DFT results

DD-r2SCAN run on wurtzite BeO (space group P63mc), Li on Be's site next to Li on Be's site, in its lowest form at each charge (remark: its two charges lie on unlike sites or axes; not checked against measurements) finished: (0/-) thermodynamic transition level above the valence band edge = 1.74 eV, pressure coefficient of the (0/-1) charge transition level with respect to the valence band edge = -7 meV/GPa, rate of change with pressure of EC − ET for the (0/-1) level = 58 meV/GPa
r2SCAN with HSE06 band edges run on ordered Hf₀.₅Zr₀.₅O₂ (space group P-1), Ce(Hf) center, an ordered alloy (remark: less sure for a partly filled d or f shell; the host's gap may be too narrow; not checked against measurements) finished: (0/-) thermodynamic transition level above the valence band edge = 3.74 eV, (0/-) thermodynamic transition level below the conduction band edge = 1.63 eV
r2SCAN+rVV10 run on rearranged configuration of a-SiO₂ with free surface OH after HCl adsorption at 4.1 molecules/nm², 1.45 nm² cell (remark: a rebuilt layer, which a real surface needn't reach; one patch of a glass that a learned potential made) finished: vacuum-level shift ΔE_vac from the unmodified surface, with the slab-interior potential as reference = 0.59 eV
DFT-r2SCAN run on Ag (space group Fm-3m), Fe migration by the vacancy mechanism, on Ag's site, paired with a vacancy of Ag finished: QTAIM (Bader) net atomic charge of Fe at the saddle point = 0.55 e, magnetic moment of Fe at the transition state = 3.24 Bohr magnetons, defect relaxation volume in the saddle-point configuration = -5.7 Å^3, closest Fe-Ag contact in the saddle-point configuration = 2.61 Å
HSE06 (partly with r2SCAN force constants) + T-matrix and Boltzmann transport run on beta-gallium sesquioxide, W(Ga) center, octahedral Ga site, charge +2, 1 unpaired electron, no free-carrier scattering, 1e20 defects/cm³ (remark: the same calculation in r2SCAN missed its lab check on dopants that give free carriers; leaves out scattering by the defect's spin or reorientation) finished: average phonon-defect scattering rate at 1.5 THz due to the mass difference only = 1.7 ns⁻¹, average phonon-defect scattering rate at 2 THz due to the mass difference only = 9.9 ns⁻¹, average phonon-defect scattering rate at 3 THz due to the mass difference only = 89 ns⁻¹, average phonon-defect scattering rate at 4 THz due to the mass difference only = 55 ns⁻¹, average phonon-defect scattering rate at 6 THz due to the mass difference only = 27 ns⁻¹
rev-vdW-DF2 run on the reaction SiI2OCH(CH3)2* → SiIOCH(CH3)2* + I* on Si/Ti-terminated Ti5Si3(0001) (remark: this method missed its lab check; the program warned about an electronic state; the barrier may be far too high, as the path may not begin at the reactant's lowest pose) finished: forward barrier Ea,fwd, referenced to the adsorbed reactant = 0.58 eV
DFT-PBEsol run on amorphous W45Si30N25, melt-quenched (remark: its elements have begun to separate, so it may depend on the cell's size; a learned potential made the glass) finished: mass per unit volume = 11.9 g/cc
HSE06 on r2SCAN+rVV10 geometries run on Be-doped antipolar orthorhombic Pbca ZrO₂ with 3.12% Be on the cation sites and 1.56% charge-compensating O vacancies on the O sites, clamped to the polar phase's (111) plane at +2% biaxial strain, in its own lowest orientation, one quasi-random Zr31BeO63 cell (remark: not checked against measurements) finished: energy of the highest filled state with respect to the polar Pca2_1 film's, with the anions as the alignment reference = -0.06 eV, conduction band minimum relative to that of the polar Pca21 film (aligned at the anions) = -0.11 eV